Simulation summary

The (110) surface of ScZrPtPd (F-43m) (7.0 Å film) was studied in MS1, where its computed band gap equals 0.00 eV. A sheet of ThSe2Cl2 (C2/m) (2 layers) was studied in HSE06+D3(BJ), where its computed band gap equals 2.40 eV. Within HSE06, a (0001) slab of trigonal RhPd (No. 164) (slab thickness = 8.9 Å) is found to have a computed band gap of 0.00 eV. The (10-11) surface of Co2CuSn4 (R-3m) (10.5 Å film) was studied in vdW-DF-C09, where its computed band gap equals 0.00 eV.